DFT results

m-HfO2(-111) surface with mixed hydroxylation, 2.3 bridging and 2.3 terminal OH per nm², reaction O-GaEt2* + H2O → O-GaEt(OH)* + C2H6 (co-reactant's ligand exchange; following O-H* + GaEt3 → O-GaEt2* + C2H6; the grafted Ga is bonded to one O and one OH of the surface), surface cell area 1.31 nm² by rev-vdW-DF2//r2SCAN+rVV10 (remark: not checked against measurements) => adsorption energy before reaction (negative if bound) -1.25 eV, reaction energy (from the separated reactants to the separated products) -1.55 eV, reaction energy (from the separated reactants to the adsorbed products, before desorption) -1.82 eV, desorption energy of the gaseous product 0.27 eV
amorphous SiO2 with 4.1 OH per nm², C atom (in C2H8NOSi; bonded to 3 H and N; one of 2 alike) of the adsorbed product of the step O-SiH(NMe2)2* + H2O → O-SiH(NMe2)(OH)* + HNMe2 (earlier: SiH(NMe2)3 binds at O-H and loses NMe2 as HNMe2), coverage 0.69 per nm² by PBEsol ΔSCF on r2SCAN+rVV10 geometries (remark: not checked against measurements; one small patch, and a learned potential made the glass; the surface is metastable, as it has a lower form; the product may have lower forms) => core-level C 1s binding-energy shift (relative to C bonded to 3 H and N in gaseous SiH(NMe2)3) 0.14 eV